crystal	case	functional	remark	result
Ta replacing Sc at the Σ3 (112) symmetric tilt boundary about [1-10] in Cu3Au-type Al3Sc	Sc-site substitution at the loosest site, GB area per solute 1.64 nm²	r²SCAN	not checked against measurements	E_seg vs. substitutional solute in bulk Al3Sc (E_seg < 0: segregation favored) -0.07 eV
Ru substituting for Al at the coincidence interface of Al3Sc(111) with N-terminated WC-type TaN(0001)	one solute atom per 0.87 nm², matched at 1:4 surface cells, rotated by 0°, TaN strained by -1.6% and -1.6%	RPBE	not checked against measurements; an idealized interface, with no sites tried inside the TaN	min E_seg vs. substitutional solute in bulk Al3Sc (E_seg < 0: segregation favored) -0.18 eV